| crystal | space group | system | method | remark | ²⁷Al isotropic hyperfine coupling constant [MHz] | ²⁷Al anisotropic hyperfine constant b (A∥ = a + 2b) [MHz] |
|---|---|---|---|---|---|---|
| α-Al2O3 | R-3c | vacancy of Al, charge +2, spin 3/2, about C1 symmetry, nucleus: Al with 6 O at 1.82 to 1.99 Å, 1.94 Å from the atom with the most spin | PBEsol on HSE06 geometries | a lower, rearranged state exists; the state is in doubt; the isotropic part lacks core polarization | -6.37 | 0.29 |